DFT results

## rutile TiO2 in P42/mnm, Fe on Ti's site, net spin 4 μB at charge +2 and 3 μB at charge +1
DD-r2SCAN results
remark: one charge is never the lowest (negative U); the spin is unsure; depends on the cell's size
total mass-weighted distortion ΔQ (+2/+1): 2.36 amu^½ Å
ΔR_max between charge states +2 and +1: 0.20 Å

## reaction Cu(C2H4)* → Cu* + C2H4* on Al/Cu-terminated θ-CuAl2(101)
rev-vdW-DF2 results
Cu–C distance in the transition state, breaking bond: 3.00 Å
ν_imag of the transition state (magnitude, slab frozen): 69 cm-1
net charge on the adsorbate at the saddle point (Bader partitioning): -1.73 e
ZPE correction to Ea,fwd: -0.06 eV

## bare GaN(10-10), As atom (bonded to 3 H, and to Ga of the surface) of intact adsorbed AsH3, coverage 1.01 per nm²
r2SCAN ΔSCF on r2SCAN+rVV10 geometries results
remark: its lab check passed, but had no case like this; its calibration, in a metal, may not carry over
As 3d5/2 core-level binding energy (CLBE, from the surface's pre-adsorption vacuum level, aligned to one measured peak): 48.57 eV

## Mo-site Nb next to a S-site Cl in an unsupported 2H-MoS2 monolayer
DFT-HSE06 results
most stable charge state for EF at midgap: 0.00 e
sole thermodynamically stable charge: 0.00 e